First-principles data

r²SCAN+D3(BJ) gives Sn3S2SeTe3 (R3) a volumetric mass density of 5.769 g cm⁻³, a mean nearest-neighbor separation of 2.740 Å, a length of lattice vector a of 6.789 Å, a c of 19.08 Å and an avg. distance from Sn to its 6 NNs of 2.792 Å.
r2SCAN meta-GGA predicts that HfTa2SiGe (Pmc2_1) has a volumetric mass density of 12.79 g cm⁻³, a mean nearest-neighbor separation of 2.595 Å, a length of lattice vector a of 3.509 Å, a b-axis lattice constant of 6.895 Å, a c of 6.880 Å and an avg. distance from Si to its 9 NNs of 2.655 Å.
DFT (PBEsol) predicts that Fe2Co4PdPt5 (Cm) has a volumetric mass density of 15.01 g cm⁻³, a mean nearest-neighbor separation of 2.502 Å, a length of lattice vector a of 25.80 Å, a b-axis lattice constant of 2.675 Å, a c of 4.651 Å and a lattice angle β of the conventional cell of 99.85 degrees.
r2SCAN meta-GGA gives Ba4TiSn3S12 (I4mm) a volumetric mass density of 4.120 g cm⁻³, a mean nearest-neighbor separation of 2.557 Å, a length of lattice vector a of 9.501 Å, a c of 11.95 Å, an avg. distance from Ti to its 6 NNs of 2.588 Å and an avg. distance from Sn to its 6 NNs of 2.698 Å.
r2SCAN meta-GGA gives HfZr2Fe9 (R-3m) a volumetric mass density of 8.436 g cm⁻³, a mean nearest-neighbor separation of 2.545 Å, a length of lattice vector a of 4.953 Å, a c of 24.00 Å and an avg. distance from Fe to its 6 NNs of 2.462 Å.
r2SCAN meta-GGA gives Cs2CeIBr5 (Cm) a volumetric mass density of 4.284 g cm⁻³, a mean nearest-neighbor separation of 3.058 Å, a length of lattice vector a of 13.94 Å, a b-axis lattice constant of 7.947 Å, a c of 6.523 Å and a lattice angle β of the conventional cell of 90.76 degrees.
r2SCAN meta-GGA predicts that Ga8P2As4BiSb (I-42m) has a volumetric mass density of 5.449 g cm⁻³, a mean nearest-neighbor separation of 2.466 Å, a length of lattice vector a of 5.751 Å, a c of 23.04 Å, an avg. distance from Sb to its 4 NNs of 2.599 Å and an avg. distance from Bi to its 4 NNs of 2.652 Å.
r2SCAN meta-GGA gives Hg6TeSSe4 (Cm) a volumetric mass density of 7.738 g cm⁻³, a mean nearest-neighbor separation of 2.649 Å, a length of lattice vector a of 7.608 Å, a b-axis lattice constant of 13.16 Å, a c of 7.196 Å and a lattice angle β of the conventional cell of 90.00 degrees.
r2SCAN meta-GGA gives In3AlGa2N5As (Cm) a volumetric mass density of 6.075 g cm⁻³, a mean nearest-neighbor separation of 2.054 Å, a length of lattice vector a of 13.11 Å, a b-axis lattice constant of 3.425 Å, a c of 8.336 Å and a lattice angle β of the conventional cell of 106.7 degrees.
r2SCAN meta-GGA gives CdSnAsP (I2_12_12_1) a volumetric mass density of 5.210 g cm⁻³, a mean nearest-neighbor separation of 2.572 Å, a length of lattice vector a of 5.930 Å, a b-axis lattice constant of 5.936 Å, a c of 12.21 Å and an avg. distance from As to its 4 NNs of 2.639 Å.
r2SCAN meta-GGA predicts that Ta14MoW (Cmmm) has a volumetric mass density of 16.41 g cm⁻³, a mean nearest-neighbor separation of 2.823 Å, a length of lattice vector a of 6.585 Å, a b-axis lattice constant of 13.17 Å, a c of 6.563 Å and an avg. distance from Mo to its 8 NNs of 2.799 Å.
r2SCAN meta-GGA predicts that Si7Ge (Cm) has a volumetric mass density of 2.740 g cm⁻³, a mean nearest-neighbor separation of 2.355 Å, a length of lattice vector a of 14.37 Å, a b-axis lattice constant of 3.847 Å, a c of 6.662 Å and a lattice angle β of the conventional cell of 117.6 degrees.